DFT results

r²SCAN+D3(BJ) run on gallium tantalum oxide GaTaO4 in Pbcn finished: calculated minimum vertical band gap = 3.645 eV
N12-SX run on AlO3Si, thin film exposing the (10-10) face, approximately 8 Å thick, indexed in the unit cell of the ordered structure finished: calculated minimum vertical band gap = 5.309 eV
HSE run on CdCl2F2Rb2 in I4/mmm finished: calculated minimum vertical band gap = 5.554 eV, hole effective mass m_h* harmonically averaged over directions = 3.759 m0
BEEF-vdW run on barium tin telluride BaSn2Te3 in Pmc21 finished: calculated minimum vertical band gap = 0.600 eV
r²SCAN+D3(BJ) run on CdCs2GeTe4 in I-42m finished: calculated minimum vertical band gap = 1.388 eV
HSE run on calcium cadmium antimonide Ca2CdSb2 in Pnma finished: calculated minimum vertical band gap = 0.692 eV
PBEsol+D3(BJ) run on Na2O4PTl in I-42m finished: calculated minimum vertical band gap = 3.388 eV
GAM run on CuHgIS in Pna21, (010)-oriented surface, film 12.5 angstroms in thickness finished: calculated minimum vertical band gap = 1.107 eV
PBEsol+D3(BJ) run on potassium magnesium hydride K2MgH4 in I4/mmm finished: calculated minimum vertical band gap = 3.815 eV
GGA-PBEsol run on cesium lithium iridium bromide Cs2LiIrBr6 in P-3m1 finished: calculated minimum vertical band gap = 1.665 eV
r²SCAN run on Ga3InN2Sb2 in Cm, (010)-oriented surface, film 7.6 angstroms in thickness finished: calculated minimum vertical band gap = 0.990 eV
HSE run on tin sulfide Sn5S6 in C2/m, (010)-oriented surface, film 11.2 angstroms in thickness finished: calculated minimum vertical band gap = 1.092 eV
HSE run on Pb2SeSnTe2 in P3m1, (11-20)-oriented surface, film 4.4 angstroms in thickness finished: calculated minimum vertical band gap = 1.831 eV
HSE run on RbHgTlCl6 in P312, (11-20) surface, 13.6 Å film finished: calculated minimum vertical band gap = 3.616 eV
r²SCAN+rVV10 run on calcium hafnium zirconium nitride Ca3HfZr2N6 in C2/m, (100)-oriented surface, film 21.1 angstroms in thickness finished: calculated minimum vertical band gap = 0.797 eV
HSE run on AlHfNbO6 in P42nm finished: calculated minimum vertical band gap = 4.063 eV
HISS run on francium thallium aluminum fluoride Fr2TlAlF6 in Fm-3m finished: calculated minimum vertical band gap = 7.323 eV, hole effective mass m_h* harmonically averaged over directions = 3.438 m0
HSEsol run on strontium platinum hydride SrPtH4 in Immm, (001)-oriented surface, film 3.5 angstroms in thickness finished: calculated minimum vertical band gap = 2.568 eV
HISS run on BrCl4Na5 in C2/m, (010)-oriented surface, film 4.0 angstroms in thickness finished: calculated minimum vertical band gap = 6.037 eV
vdW-DF-C09 run on Sb2Se3 in P21/c, sheet, 2 layers finished: calculated minimum vertical band gap = 1.050 eV; vs lab value: bulk Sb2Se3 (orthorhombic, Pnma): smallest direct gap 1.17 eV (298 K)
GGA-PBEsol run on vacancy-ordered double perovskite Br6PdRb2, (110)-oriented surface, film 7.3 angstroms in thickness finished: calculated minimum vertical band gap = 0.905 eV
GGA-PBEsol run on As2In5N2Sb in Cm, (010)-oriented surface, film 6.0 angstroms in thickness finished: calculated minimum vertical band gap = 0.741 eV
HSEsol run on Mo2RuTe4 in P-1, (100) surface, 13.8 Å film finished: calculated minimum vertical band gap = 0.613 eV
r²SCAN+D3(BJ) run on Al6As5P in Cm, (010)-oriented surface, film 18.0 angstroms in thickness finished: calculated minimum vertical band gap = 1.788 eV